{"compound": "(111) facet of Y2O3 in the bixbyite structure, hydroxylated to 3.1 bridging OH per nm²", "system": "surface O atom (bonded to 3 Y, and to In of the adsorbate; 0.2 Å below the adsorbate-free surface's top heavy atom; one of 2 alike) beside the adsorbed product of the step O-H* + InMe3 → O-InMe2* + CH4, surface concentration Γ = 0.52 nm⁻²", "method": "r2SCAN+rVV10", "remark": "the product may have lower forms", "minimum O–Y bond length [angstrom]": 2.30, "longest O–Y bond length [angstrom]": 2.56, "O–In bond length to the adsorbate [angstrom]": 2.21}